DFT results

Crystal	Symmetry	Method	Result	measured
radium manganese antimonide RaMn2Sb2	I4/mmm	r2SCAN	density 6.57 g/cm³; energy above competing phases -125 meV/atom; cohesive energy 3.32 eV/atom	-
Ti3Zn2Ga intermetallic	P4/mmm	r2SCAN+rVV10	density 6.24 g/cm³; energy above competing phases 32 meV/atom; cohesive energy 3.88 eV/atom; states at Fermi level 0.41 per eV per atom	-
rhombohedral perovskite BiAlO3	-	r2SCAN	density 8.47 g/cm³; cohesive energy 5.14 eV/atom	density = 8.201 g/cm³ (perovskite, from unit-cell volume)
SiTe2	P21/c	r2SCAN+rVV10	density 4.66 g/cm³; energy above competing phases 7 meV/atom; cohesive energy 3.35 eV/atom	SiTe2 (CdI2 type, P-3m1): density = 4.39 g/cm³ (pycnometry)
magnesium ruthenium oxide Mg2Ru2O7	I4_122	r2SCAN	density 4.93 g/cm³; energy above competing phases 116 meV/atom; cohesive energy 4.94 eV/atom	-
zirconium manganese silicide ZrMnSi	Pnma	r2SCAN	density 5.94 g/cm³; energy above competing phases -78 meV/atom; cohesive energy 5.30 eV/atom; states at Fermi level 0.24 per eV per atom	-
hexagonal cesium magnesium chloride	-	r2SCAN	density 3.07 g/cm³; energy above competing phases -31 meV/atom; cohesive energy 3.54 eV/atom	density = 3.07 g/cm³ (hexagonal, CsNiCl3 type, single crystal, directly measured density)
zinc beryllium oxide ZnBeO2	Pna2_1	r2SCAN	density 4.91 g/cm³; energy above competing phases 27 meV/atom; cohesive energy 5.02 eV/atom	-
Zn4TeSe3	I-42m	r2SCAN	density 5.39 g/cm³; energy above competing phases 15 meV/atom; cohesive energy 2.73 eV/atom	-
barium gallium oxide Ba3GaO5	I4/mcm	r2SCAN	density 6.02 g/cm³; energy above competing phases 56 meV/atom; cohesive energy 5.07 eV/atom; states at Fermi level 0.58 per eV per atom	-
yttrium aluminum selenide YAlSe3	Ama2	r2SCAN+rVV10	density 4.06 g/cm³; energy above competing phases 35 meV/atom; cohesive energy 4.80 eV/atom	-
niobium iron phosphide Nb4FeP	P4/mcc	PBEsol	density 8.27 g/cm³; energy above competing phases 79 meV/atom; states at Fermi level 1.04 per eV per atom	-
Y5Zr3N8	R-3m	r2SCAN	density 6.39 g/cm³; energy above competing phases 4 meV/atom; cohesive energy 6.72 eV/atom; states at Fermi level 0.21 per eV per atom	-
Cu6Al5 intermetallic	Cm	r2SCAN	density 5.97 g/cm³; energy above competing phases 125 meV/atom; cohesive energy 3.87 eV/atom; states at Fermi level 0.25 per eV per atom	-
strontium lanthanum telluride SrLaTe2	P-3m1	r2SCAN	density 5.59 g/cm³; energy above competing phases 12 meV/atom; cohesive energy 4.49 eV/atom; states at Fermi level 0.40 per eV per atom	-
yttrium oxytungstate	P2_12_12_1	r2SCAN	density 6.51 g/cm³; energy above competing phases 25 meV/atom; cohesive energy 6.99 eV/atom	Y2WO6 (P21/m): density = 6630 kg/m³
WMn intermetallic	Pm-3m	r2SCAN	density 14.29 g/cm³; energy above competing phases 271 meV/atom; cohesive energy 5.33 eV/atom; states at Fermi level 0.88 per eV per atom	-
tantalum niobium telluride Ta2NbTe6	C2/m	r2SCAN+rVV10	density 8.42 g/cm³; energy above competing phases -5 meV/atom; cohesive energy 4.75 eV/atom; states at Fermi level 0.36 per eV per atom	-
BiSbTe3	R3m	r2SCAN+rVV10	density 6.98 g/cm³; energy above competing phases 2 meV/atom; cohesive energy 2.77 eV/atom	-
dihafnium nitride	P4_2/mnm	r2SCAN	density 13.37 g/cm³; energy above competing phases 13 meV/atom; cohesive energy 7.19 eV/atom; states at Fermi level 0.40 per eV per atom	-
K2Cu3Ge5O14	P-1	r2SCAN+U	density 4.37 g/cm³; energy above competing phases 16 meV/atom	-
FeSi-type chromium monogermanide	-	PBEsol	density 7.97 g/cm³; energy above competing phases 65 meV/atom; states at Fermi level 0.97 per eV per atom	-
Sc2Sb	P4/nmm	r2SCAN	density 5.04 g/cm³; energy above competing phases -31 meV/atom; cohesive energy 4.42 eV/atom; states at Fermi level 0.62 per eV per atom	-
praseodymium cobalt ruthenium germanide Pr2Co3RuGe4	P-4m2	r2SCAN	density 8.18 g/cm³; energy above competing phases 11 meV/atom; states at Fermi level 0.51 per eV per atom	-